Computed values

| Crystal | Space group | Functional | Remark | Conduction-band effective mass [mₑ] |
|---|---|---|---|---|
| trigonal SrGa2Ge2O8 | P-3, #147 | PBEsol | - | 0.39 |
| CaMgTe2 | R-3m | LDA | - | 0.35 |
| trigonal Ca2PbTe3 (calcium lead telluride) | P-3m1, #164 | PBEsol | doubtful | 0.45 |
| monoclinic Sr2SnO2SeS | Cm, #8 | r2SCAN | - | 0.33 |